Computed values

r2SCAN+rVV10//rev-vdW-DF2 predicts that the elementary step Zn(C₂H₅)₂F* + * → Zn(C₂H₅)F* + C₂H₅* on Ru(0001) (remark: the same calculation in rev-vdW-DF2 missed its lab check) has an activation barrier relative to the adsorbed reactant of 0.06 eV.
ωB97M-V/C-PCM//B3LYP-D4 gives the cleavage of the Si–O bond by aqueous H₂F₃⁻ in the Si(OH)₂F-OSi(OH)₃ cluster model of SiO₂ (with 3 extra explicit water molecules and 1 M etchant, via an associative route) (remark: this method missed its lab check) a ΔG(separated reactants → product complex) at 25 °C of -12.4 kJ/mol.